1. NaTe (P63/mmc): DFT-r2SCAN net magnetization 0.00 μB/atom
2. rhombohedral RbHTe (R3m, rhombohedral): r2SCAN+rVV10 net magnetization 0.00 μB/atom
3. rhombohedral SnK₂Si₂O₇ (R-3, rhombohedral): r2SCAN+rVV10 net magnetization 0.00 μB/atom
4. monoclinic TiY₂GeO₇ (Cm, monoclinic): DFT-r2SCAN net magnetization 0.00 μB/atom